Computed values

Within rev-vdW-DF2, a sheet of AuTlI4 (space group P21/c) (2 layers) is found to have an E_vac − E_VBM of 5.96 eV. Within DFT-PBE, ordered MgGe0.5Sn0.5N2 (space group Pc) is found to have a me* of 0.20 m0. Within PET-MAD-S 1.6 (machine-learned potential), BiTaTe4 (space group Pmn21) is found to have a formation energy from the elements of -0.27 eV/atom. Within DFT-PBEsol, a 2D slab of ordered Hf0.5Zr0.5O2 is found to have an electron affinity (EA) of 3.38 eV. Within DFT-r2SCAN, KAgAlF5 (space group Pmmm) is found to have a formation energy from the elements of -2.97 eV/atom. Within DFT-PBE, nitrogen replacing phosphorus (next to 4 Ga) in ordered Ga0.75Al0.25P (space group Amm2) (1 out of 16) is found to have a ΔE_sub of 1.06 eV. Within DFT-r2SCAN, neutral indium on the phosphorus site in ordered InP0.5As0.5 (space group P-4m2) (32-atom host supercell) is found to have an average outward displacement of the defect's nearest neighbors of 0.168 Å and a maximum atomic displacement in the host lattice of 0.273 Å. The (010) surface of Ga2AlAs3 (space group Imm2) (6.0 Å film) was studied in DFT-PBEsol, where its E_vac − E_VBM equals 5.25 eV.